DFT results

- dissociative ionization of gaseous WBr5 into WBr4 + Br⁺ + 2 e⁻ by electron impact: B2GP-PLYP-D3(BJ)//ωB97X-D3(BJ) (remark: not checked against measurements) thermochemical threshold at 0 K 13.95 eV
- dissociative (e,2e) reaction of gas-phase OsS yielding Os⁺ and atomic S: CCSD(T)//ωB97X-D3(BJ) (remark: not checked against measurements; a large triples correction; includes a large, rough spin-orbit shift) thermochemical threshold at 0 K 12.23 eV
- the gas-phase dissociative ionization e⁻ + CH2NHMe → CH2=NH + CH3⁺ + 2 e⁻, parent molecule: methylaminomethyl radical: B2GP-PLYP-D3(BJ)//ωB97X-D3(BJ) (remark: not checked against measurements) thermochemical threshold at 0 K 10.60 eV
- V(NH2) + O⁻ channel of DEA to gaseous VO(NH2): B2GP-PLYP-D3(BJ)//ωB97X-D3(BJ) (remark: not checked against measurements) thermochemical threshold at 0 K 5.12 eV
- the gas-phase dissociative ionization e⁻ + ZnCl2(NH3) → ZnCl2 + NH3⁺ + 2 e⁻: PBE0-D3(BJ)//ωB97X-D3(BJ) (remark: not checked against measurements) thermochemical threshold at 0 K 10.88 eV
- dissociative electron attachment to gas-phase ZnCl(O2CH) producing ZnCl⁻ and O2CH: r²SCAN-D4//ωB97X-D3(BJ) (remark: not checked against measurements) thermochemical threshold at 0 K 2.06 eV
- gas-phase dissociative ionization e⁻ + 1-C4H8 → CH2CHCH2CH2⁺ (rearranged) + H + 2 e⁻, parent molecule: 1-butene: ωB97M-V//ωB97X-D3(BJ) thermochemical threshold at 0 K 10.86 eV
- the gas-phase dissociative ionization e⁻ + SnF4(AsH3) → SnF3(AsH3) + F⁺ + 2 e⁻: ωB97M-V//ωB97X-D3(BJ) (remark: not checked against measurements) thermochemical threshold at 0 K 22.05 eV